GGA-PBE predicts that Cs2Pb2Br3I3 (space group Pmm2) has a crystal density of 4.496 g/cm^3, a ⟨d_NN⟩ of 3.246 Å, a length of lattice vector a of 6.211 Å, a b lattice parameter of 8.737 Å, a cell length c of 8.852 Å and an average nearest-neighbor distance at the 2-coordinate Br site of 3.046 Å.

Experiment gives unstrained SnO2 (rutile, P42/mnm) a band gap of 3.6 eV (direct, low temperature). PW91 gives rutile SnO2 (space group P4_2/mnm, tetragonal) (+3.6% biaxial strain in (001), no Poisson relaxation) a calculated lowest direct band-gap energy E_dir of 0.411 eV.

GGA-PBE gives Ga3Al5Au4 (space group P-43m, cubic) an electronic DOS in a window of about ±0.4 eV centered on the Fermi energy of 0.321 states/eV per atom.

EAM (force field) gives NiCo2Fe (space group P4/mmm, tetragonal) a mean atomic volume of 11.2 Å3/atom.

PET-OMat-S (machine-learned potential) gives Hf3ZrO8 (space group P-4m2) (+0.75% biaxial strain in the (100) plane) a mean atomic volume of 11.4 Å3/atom.

MACE-MPA-0 (machine-learned potential) predicts that Ir2W3Ti3 (space group Pmm2, orthorhombic) (biaxially strained by -1.2% in the (001) plane) has a strain energy of 6.804 meV atom⁻¹ and a mean in-plane stress σ_∥ (positive = tensile) of -6.129 GPa.

rev-vdW-DF2 gives AlB3N3P (space group Imm2, orthorhombic) (at a pressure of 3 GPa) a maximum first-shell bond length around nitrogen of 1.449 Å and a volume change of -5.862 %.

r²SCAN predicts that Al2AgCo (space group P4/mmm, tetragonal) (ε = +2% along [001], all other strain components zero) has a lowest Γ-point phonon frequency excluding acoustic modes (imaginary reported as negative) of 82.83 cm^-1.